Simulation summary

Calculations on palladium-site cobalt (CoPd) (next to 7 In, 6 Pd and 1 Zn) in Pd6ZnIn5 (C2/m, monoclinic) (1 in 12) with HSE06 (remark: doubtful) yield a total spin moment m_s of the cell of 1.956 μB. Calculations on a thin (110)-oriented layer of CaYPt2 (about 10 Å thick (on the ordered crystal's own axes), with Sc for the outermost Ca) with PBEsol yield an average DOS within approximately ±0.2 eV of the Fermi level of 0.559 states/eV per atom. Calculations on BeCd3Te3Se (R3m, rhombohedral) with r2SCAN yield a heat of formation of -0.56 eV atom⁻¹. Calculations on a neutral O vacancy (site 1 of 2) in Sr2MnAsO6 (I4/m) (40-atom cell) with PBEsol yield an average outward displacement of the defect's nearest neighbors of 0.070 Å and a maximum host-atom displacement Δr_max of 0.230 Å. Calculations on the (11-20) MgLu2TiO6 surface (R-3, rhombohedral) (5.4 Å film) with HSE06 yield an average nearest-neighbor distance of 1.968 Å, a film thickness measured between the outermost atomic centers of 4.701 Å and a shortest nearest-neighbor distance of 1.799 Å. Calculations on copper-site manganese (MnCu) in Cu2CdSnTe4 (I-42m, tetragonal) (10% Mn) with LDA (remark: doubtful: the moment doesn't fit the electron count, so bands are partly filled on this k-mesh) yield a total spin moment m_s of the cell of 4.75 μB and a maximum site-projected spin moment of 4.550 μB. Calculations on the (11-20) KCdBiCl6 surface (P312, trigonal) (10.4 Å film) with HSE12s yield a valence band maximum below the vacuum level of 8.07 eV. With r2SCAN, we obtain for the (11-20) MgPb4S2Se3 surface (R3m, rhombohedral) (4.2 Å film) (remark: doubtful: the cells may differ in a second way, such as a distortion that only some of them made, so their differences needn't come from the stated change) a valence band maximum below the vacuum level of 5.22 eV.